DFT results

[HSE] VMnAl (space group I4mm, #107): K_0 = 195 GPa
[MACE-MPA-0 (machine-learned potential)] Hf4CuZn (space group P4/mmm): K_0 = 117 GPa
[DFT-LDA] Sr6N2BiSb (space group Fm-3m, #225): K_0 = 54 GPa
[GGA-PBEsol] Nb3Mo3RuIr (space group Pmm2, #25): K_0 = 263 GPa
[PET-OMAD-S (machine-learned potential)] Ag2LiAsTe4 (space group I-4, #82): K_0 = 35 GPa
[GFN1-xTB (tight binding)] Al3P2As (space group Imm2, #44): K_0 = 69 GPa
[r²SCAN] BaSrCd4Ag2Zn2 (space group Amm2, #38): K_0 = 47 GPa
[GGA-PBEsol] ScCu5 (space group F-43m, #216): K_0 = 140 GPa